Computed values

Task: estimate the r2SCAN+rVV10 result for the reaction GeH4(g) + H* → GeH3* + H2(g) (exchange with a surface group; the molecule's Ge atom gives one of its own H atoms to the leaving group, and takes the surface's) at a surface Si atom on H-passivated Si(001)-(2×1) with one P atom immediately below the reaction site (2.36 nm² surface cell) (remark: the saddle covers only part of the step).
Answer: d(Ge–Si) at the TS (bond formed) 4.13 Å, d(Ge–H) at the TS (bond formed) 3.01 Å, d(H–H) at the TS (bond formed) 1.27 Å, R(Ge-H) in the transition-state geometry, shorter of the two bonds broken 1.56 Å, TS bond length of the longer of the two Ge–H bonds that are cleaved 1.70 Å and TS bond length of the Si–H bond that is cleaved 1.49 Å

Q: What does r2SCAN+rVV10 give for the etch step (*Si)2GeF2 → the surface without it + GeF2(g) (GeF2 leaving; once the site has reacted with 1 F2; Ge in place of the reacting Si atom) on Si(100)-(2×1):F with one F on each dimer atom (1.18 nm² surface cell)?
A: The Ge–Si distance at the saddle point, shorter of two bonds broken by the reaction is 2.74 Å, the r‡(Ge-Si), longer of two cleaved bonds is 3.03 Å and the lower bound on the barrier's imaginary frequency along the reaction coordinate at the transition state is 134 cm⁻¹.